Simulation summary

AuAg2Ca3PSb2 (No. 6)
functional: DFT (r2SCAN)
calculated band-gap energy: 0.00 eV

ordered PtSSe0.5Te0.5(010) surface (No. 8), thickness t = 7.5 Å
functional: DFT-PBEsol
calculated band-gap energy: 0.00 eV

GeAsSe (No. 52), atomically thin sheet, 1-layer
functional: r2SCAN+D3(BJ)
calculated band-gap energy: 2.27 eV

SnPbO2 (No. 99), atomically thin sheet, thickness of 2 layers
functional: HSE06@PBE
calculated band-gap energy: 2.06 eV

IrRu3 (No. 44)
functional: DFT-PBE
calculated band-gap energy: 0.00 eV

CrTiP (No. 189)
functional: DFT (LDA)
calculated band-gap energy: 0.00 eV

WMoO6 (Amm2), sheet, 1 layer
functional: hybrid DFT (HSE06)
calculated band-gap energy: 1.02 eV

YLaO3(11-20) surface (No. 156), thickness t = 7.6 Å
functional: DFT-PBE
calculated band-gap energy: 2.83 eV